Calculated properties

* 2D In2O3 monolayer of the α-In2Se3 structure type, relaxed from a polar start, tetrahedral metal below and octahedral metal above: r2SCAN (remark: not checked against measurements; another form is lower than the polar one) a 3.386 Å, thickness between the outermost atomic planes 4.83 Å, height of the middle anion above the metals' mean 0.332 Å, P_2D (out of plane, positive upward) -21.92 pC/m, ΔV (vacuum above minus vacuum below) -2.475 V
* gas-phase reaction FeCp2 + NH3 → FeCp(NH2) + CpH: transition-state theory on CCSD(T)//PBE0-D3(BJ) (remark: not checked against measurements; a large T1 diagnostic; the products need a change of spin; the barrier from the reactants' complex may be much higher) log10 k_eff (s⁻¹) per molecule at 100 Pa co-reactant pressure and 200 °C -27.2
* V_N–H pair near the Al2SiO5/GaN(0001) heterointerface, Al2SiO5/GaN interface 1, gallium-polar (0001) orientation of the GaN, 1.5 Å into the GaN: HISS (remark: one site in one model; the passivant doesn't stay bonded at the defect; not checked against measurements) hydrogen binding energy (positive when bound, relative to the free atom) for a charge-conserving reaction at q = 0 2.92 eV, H binding energy Eb (free-atom reference, positive if bound, EF at the GaN CBM) 2.12 eV
* Ni at the coincidence interface between Rh(111) and bcc Ta(110), 1 solute per 0.75 nm², 6:5 surface unit cell match, twist angle 19.5°, Ta strain -0.4% and -2.4%: RPBE (remark: the same calculation in r2SCAN missed its lab check; an idealized interface, with no sites tried inside the Ta; the conductor would break within itself first) Rice-Wang ΔW_sep per solute, solute retained on the cleaved Ta surface (< 0 embrittling) -0.48 eV
* ordered GeSe0.75S0.25 (#2), Li interstitial defect, ordered compound, μi set to the pure elements: r²SCAN+rVV10 with HSE06 band edges (remark: a lower state may be missing; not checked against measurements) defect formation energy at mid-gap -0.79 eV, favored charge state for the Fermi level at the gap center 1 e
* monoclinic (P21/c) HfO2 with Y on 12.5% of the cation sites and Mo on 6.25% of the cation sites, stress-free, one quasi-random Hf26Y4Mo2O64 cell: r²SCAN+rVV10 average QTAIM atomic charge of Y 2.24 e, average QTAIM atomic charge of Hf 2.72 e, average QTAIM atomic charge of Mo 2.85 e, average QTAIM atomic charge of O -1.33 e
* α-cristobalite SiO2(101) with 4.9 NH2 per 100 Å², etch step (*O)2SiF2 + HF(g) → (*O)SiF3 + *OH (HF breaking the Si-O back bond; once the site has reacted with 1 HF), A_cell = 1.63 nm²: HSE06-D3(BJ)//r²SCAN+rVV10 with a CCSD(T) cluster correction (remark: r2SCAN+rVV10 missed its lab check on barriers; the surface is metastable, as it has a lower form) reaction barrier measured from the adsorbed initial state 1.54 eV, energy of the transition state with respect to the infinitely separated reactants 0.98 eV, activation energy of the reverse reaction 1.01 eV
* TaN (P-62m), Ag migration by the interstitial mechanism: HSE06 on r²SCAN geometries (remark: not checked against measurements; a hybrid on so coarse a k-mesh is unreliable in a metal) Em in the (001) plane 3.27 eV
* P21/c-phase ZrO2 with 3.12% of the cation sites taken by Y and 1.56% of the anion sites taken by Cl, unstressed, disorder represented by a single Zr31YO63Cl quasirandom cell: HSE06 (remark: not checked against measurements) theoretical bandgap (counting any defect levels) 5.24 eV
* a free-standing (110) film of 8 cation layers cut from monoclinic (P21/c) Hf0.5Zr0.5O2, Hf and Zr in alternate planes, with 3 HF taken up on each face per 38 Å² cell: r²SCAN+rVV10 (remark: not checked against measurements; sensitive to the arrangement of H) absolute value of the vacuum-level discontinuity across the film 0.12 eV, ionisation energy minus that of the adsorbate-free film (taken from the bulk valence band edge, mean of both sides) 1.89 eV
* reaction RuCp2* → Ru(cyclo[CCHCHCHCH])(Cp)* + H* on Ru(10-15) precovered with 8.9 NH per nm², slab cell with a surface area of 1.69 nm²: rev-vdW-DF2 (remark: this method missed its lab check on clean surfaces' barriers; any barrier to entering the layer is left out) transition-state level on the energy profile, with the gas-phase reactant as zero -0.19 eV
* lone antimony adatom on otherwise adsorbate-free β-Si3N4(0001): r²SCAN+rVV10 (remark: this method missed its lab check on barriers; the surface is metastable, as it has a lower form) adatom migration barrier for hopping in the most favourable direction 1.557 eV
* 4H-SiC (P63mc) with Ti on 6.25% of the C sites (3.0×10²¹ cm⁻³), periodic array of neutral dopants, site beside 4 Si (quasi-cubic), at the undoped r2SCAN lattice, site symmetry m, no spin-orbit coupling: LAK on r²SCAN geometries (remark: not checked against measurements; the structure may be peculiar to so small a cell) theoretical mean energy of the lowest Ti d level in the gap (above the valence band edge) 0.930 eV, theoretical bottom of the lowest Ti d level in the gap (above the valence band edge) 0.54 eV, theoretical top of the lowest Ti d level in the gap (above the valence band edge) 1.22 eV, filling of the lowest Ti d level in the gap 100 %, share on Ti of the lowest Ti d level in the gap 36 %
* antipolar orthorhombic (Pbca) HfO2 with Y on 12.5% of the cation sites and compensating vacancies on 3.12% of the O sites, clamped to the polar phase's (001) plane at 0% biaxial strain, in its own lowest orientation, one quasi-random Hf28Y4O62 cell: LDA (remark: not checked against measurements) smallest pseudocubic lattice constant 5.016 Å, pseudocubic lattice parameter bpc, with apc ≤ bpc ≤ cpc 5.057 Å, long-axis lattice parameter of the pseudocubic cell 5.188 Å
* the reaction Ti(CH3)2* → Ti(CH3)* + CH3* on Si/Ti-terminated C54-TiSi2(131) (axes a < b < c): r²SCAN+rVV10//rev-vdW-DF2 (remark: this method puts whole depositions too far uphill) ΔrE for separately adsorbed species 0.88 eV
* tetragonal SrTiO3 (I4/mcm), Rh on Ti's site, net spin 2 μB at charge +1 and 1 μB at charge 0: DD-r²SCAN (remark: depends on the cell's size; may include a distortion of the host itself; from an extrapolated curve; such barriers missed their lab check, and real ones can be far lower) classical electron capture barrier at charge +1 from the configuration coordinate diagram 0.83 eV, classical barrier for hole capture at charge state 0 (configuration-coordinate diagram) 0.03 eV
* YAl3N4 (Cm), Mn on Al's site, an ordered alloy, on the 2a site with 4 N neighbours at a mean 1.95 Å: HSE06 (remark: less sure for a partly filled d or f shell; the host's gap may be too narrow; this method missed its lab check) (1+/3+) charge transition level above the VBM 0.47 eV, (1+/3+) charge transition level below the CBM 3.26 eV, (0/1+) charge transition level above the VBM 0.85 eV, (0/1+) charge transition level below the CBM 2.88 eV, (1-/0) charge transition level above the VBM 1.73 eV, (1-/0) charge transition level below the CBM 2.00 eV
* amorphous oxide of Ga and Zn in the atomic ratio 1:1, O atom (bonded to 1 Ga and 2 Zn; 3.26 Å from the defect) at an O vacancy holding one H (charge -1; as H on metal; the missing O was bonded to 1 Ga and 3 Zn; nearest metals Zn at 1.7 Å, Ga at 1.7 Å, Zn at 1.8 Å, Zn at 2.1 Å and Zn at 3.7 Å): HSE06 on r²SCAN geometries (remark: such values missed their lab check; a learned potential made the glass; it may ionize in a larger cell; metals trap two of the electrons) nuclear quadrupole coupling constant C_Q of ¹⁷O 2.33 MHz
* HfC (#225), Li interstitial defect: r2SCAN Bader charge on Li 0.77 e, magnetic moment on the Li atom 0 μB, Ω_rel 8.0 Å3, nearest Li–C separation 1.99 Å, nearest Li–Hf separation 2.19 Å
* 4H-SiC, defect pair of a F interstitial defect and Sc at the Si position, 4H host, nearly Cs-symmetric S = 1/2 center at the silicon k site, net charge +1: DD-PBE0 on HSE06 geometries N↑ − N↓ summed over all C atoms 0.85 electrons, N↑ − N↓ summed over all F atoms 0.02 electrons, N↑ − N↓ summed over all Sc atoms 0.09 electrons, N↑ − N↓ summed over all Si atoms 0.04 electrons
* Si at the Σ27(115)[1-10] STGB in fcc Cu, preferred segregation site, areal solute density 1/1.00 nm⁻²: r2SCAN r_min(Si–Cu) measured from the solute 2.39 Å, Bader charge of solute Si 0.13 e, Voronoi volume of the Si solute 11.2 Å3
* zinc-blende ZnTe, N at the Te position, charge state -1, free-carrier scattering neglected, defect concentration 1 × 10²⁰ cm⁻³: HSE06 (partly with r²SCAN force constants) + T-matrix and Boltzmann transport (remark: the same calculation in r2SCAN missed its lab check on dopants that give free carriers) average mass-only phonon-defect scattering rate at 0.5 THz 0.067 ns⁻¹, average mass-only phonon-defect scattering rate at 1 THz 1.2 ns⁻¹, average mass-only phonon-defect scattering rate at 1.5 THz 8.3 ns⁻¹, average mass-only phonon-defect scattering rate at 2 THz 32 ns⁻¹
* rutile TiO2 (P42/mnm), Fe on Ti's site, net spin 4 μB at charge +2 and 3 μB at charge +1: DD-r²SCAN (remark: one charge is never the lowest (negative U); the spin is unsure; depends on the cell's size; such barriers missed their lab check, and real ones can be far lower) classical electron capture barrier at charge +2 from the configuration coordinate diagram 1.13 eV
* amorphous InGaZnO4 with 6.9 OH per nm², band of the Si-O stretch of O bonded to Ga and Si (mixed with the Ga-O stretch of O bonded to Ga and Si; one mode per cell) at the reacting site before the step O-H* + O-SiH3* → (O)2SiH2* + H2 (earlier: SiH3(NiPr2) binds at O-H and loses NiPr2 as HNiPr2), 1.2 nm² cell: rev-vdW-DF2 (remark: not checked against measurements; one small patch, and a learned potential made the glass) absolute IR intensity A per cell (E-field perpendicular to the surface) 16 km/mol